{"compound": "the gas-phase dissociation IrO2I → IrOI + O", "method": "PBE0-D3(BJ)//ωB97X-D3(BJ)", "remark": "not checked against measurements; includes a large, rough spin-orbit shift; a ground state's spin is unsure", "D_0 [eV]": 5.09}
{"compound": "amorphous In-Ga-O with In:Ga = 1:1", "system": "O atom (bonded to 1 In and 2 Ga at 1.82 to 2.14 Å), defect-free quenched configuration #4", "method": "LAK on r2SCAN geometries", "remark": "such values missed their lab check; a learned potential made the glass", "C_Q(¹⁷O) [MHz]": 6.15}